At the r2SCAN+rVV10 level, the reaction Mo(CO)6 → Mo(CO)5* + CO at a full inhibitor layer of butyltrihydroxysilane (bound by Si(nBu)(OH)3 + OH* → SiC4H11O3* + H2O; 3.6 per nm²), less one molecule per cell, on amorphous Al2O3 with 7.2 OH per nm² (1.11 nm² cell) (remark: one patch of a glass that a learned potential made; the slab has a lower form) shows a reacting Mo···O separation at the transition state of 2.93 Å and a reacting Mo···C separation at the transition state of 3.09 Å.